## SnGeSe₂ (Pmc2₁), at 600 kelvin
r2SCAN+rVV10 results
median group velocity of heat-carrying phonons along the direction of lowest thermal conductivity: 1.3 km/s
median relaxation time of heat-carrying phonons along the lowest-κ direction: 9.0 ps

## Ba₃NbAs₃O (Pnma), at 300 kelvin
r2SCAN+rVV10 results
median group velocity of heat-carrying phonons along the direction of lowest thermal conductivity: 1.3 km/s
median relaxation time of heat-carrying phonons along the lowest-κ direction: 15 ps